| Formula | Symmetry | System | Functional | Result |
|---|---|---|---|---|
| CoCuAl | P3m1 | - | PBEsol | density of states within about 0.4 eV of the Fermi energy 0.855 states/eV per atom; spin polarization around the Fermi energy -34.61 %; Hill shear modulus 59.57 GPa; VRH-averaged elastic modulus E 157.9 GPa; C11 245.6 GPa; C12 115.7 GPa |
| χ-WCo3 | - | Re dopant on a W site (ReW), substitution level 1/6 | r²SCAN | density of states within about 0.4 eV of the Fermi energy 0.626 states/eV per atom; spin polarization around the Fermi energy 3.70 %; net μ_spin per cell 11.48 μB; largest local magnetic moment (spin contribution) 0.815 μB |